## Ag$_{5}$In$_{2}$Cl$_{12}$ (C2/m, monoclinic)
HSEsol results
calculated energy gap: 0.00 eV

## Al$_{2}$Ti$_{7}$O$_{15}$ (C2/m, monoclinic)
r²SCAN+DMFT at 600 K with no U on the anions, paramagnetic, from the conductivity under 0.5 eV results
plasma energy ħω_p from σ$_{1}$(ω) below 0.5 eV in dynamical mean-field theory: 1.80 eV

## Ga$_{8}$SiO$_{14}$ (Pmc2$_{1}$, orthorhombic)
r2SCAN meta-GGA results
formation energy: -2.12 eV atom⁻¹

## AgCuCdSiSe4 (Pc), (010) surface
r2SCAN meta-GGA results
specific surface energy: 0.17 J m⁻²

## K$_{3}$BaNb$_{4}$O$_{12}$ (Im$\bar{3}$m, cubic), (211) surface plane
r²SCAN+rVV10 results
specific surface energy: 1.25 J m⁻²

## CuMgInTe3 (Cm)
r2SCAN meta-GGA results
theoretical density: 5.14 g cm⁻³
ΔE vs. competing phases: 25 meV per atom
atomisation energy per atom: 3.04 eV atom⁻¹

## Cd3AlO4 (I-42m)
r2SCAN meta-GGA results
average volume per atom: 14.6 A^3/atom

## PdSnSe$_{2}$ (R$\bar{3}$m, rhombohedral)
r²SCAN+rVV10 results
formation energy: -0.34 eV atom⁻¹